Q: What does hybrid DFT (HSE06) give for the (110) face of Cu4As (I4/m, tetragonal) (d_slab = 8.2 Å) (remark: doubtful: it includes the strain energy of another functional's geometry)?
A: The surface energy σ is 0.30 J/m².

Task: estimate the DFT (r2SCAN) result for the (101) surface of Sc5Pd4Al (P4/mmm) (9.7 Å film).
Answer: work function 3.72 eV

Task: estimate the DD-RSH-CAM result for NaLaTi2O6 (sodium lanthanum titanate) (Pmn21, orthorhombic).
Answer: computed largest spacing between adjacent energy levels near the Fermi level 4.679 eV and computed E_LUMO − E_HOMO 4.679 eV

Q: What does MACE-MPA-0 (machine-learned potential) give for Ti3CoIr2Rh3Al3 (Imm2, orthorhombic) (remark: doubtful: it relaxed to a cell whose proportions differ from the given one's by over 8%)?
A: The polycrystalline shear wave velocity is 2.460 km s⁻¹ and the Debye temperature from elastic wave velocities is 342.9 K.

Q: What does HSE12s give for a neutral O-site vacancy (V(O)) (6-fold site) in BaTi4O6 (P4/mmm, tetragonal) (cell size N_atoms = 33)?
A: The density of states N(E) averaged over approximately E_F ± 0.4 eV is 0.339 states/eV per atom.

Task: estimate the DFT-PBEsol result for La3Rh2AgIn3 (P31m, trigonal).
Answer: unit-cell parameter a 7.556 angstrom and c-axis length 4.205 angstrom

Q: What does BLYP give for Cs at the Ba position (Cs(Ba)) (14-fold site) in Ba3Ag2 (R-3, rhombohedral) (on 1 of 18 sublattice sites)?
A: The density of states N(E) averaged over approximately E_F ± 0.4 eV is 0.891 states/eV per atom.

Task: estimate the DFT (r2SCAN) result for neutral F in an interstitial position (F(i)) in SrCu2B2O6 (I4/mcm, tetragonal) (44-atom simulation cell, with respect to the elemental phases) (remark: not the ground state).
Answer: E_f -1.87 eV

Task: estimate the DFT-PBEsol result for N at the C position (N(C)) (site 3 of 4) in ZrTi5C6 (P4/mmm, tetragonal) (on 1 of 24 sublattice sites).
Answer: substitutional energy -2.68 eV

Q: What does DFT (r2SCAN) give for a neutral Sb-site vacancy (V(Sb)) in Ti7Nb3Ga3Sb3 (P-62m, hexagonal) (cell size N_atoms = 32) (remark: doubtful: the average over energy may be far from the value at the Fermi level itself, and can even change the other way)?
A: The density of states N(E) averaged over approximately E_F ± 0.4 eV is 0.843 states/eV per atom.

Task: estimate the hybrid DFT (HSE06) result for the (110) face of Sr2Ru3O8 (C2/m, monoclinic) (d_slab = 5.4 Å).
Answer: computed band-gap energy 1.68 eV

Task: estimate the PET-MAD-S 1.6 (machine-learned potential) result for the (11-20) face of BaSiF6 (barium hexafluorosilicate) (R-3m, rhombohedral) (d_slab = 14.4 Å).
Answer: surface energy σ 0.34 J/m²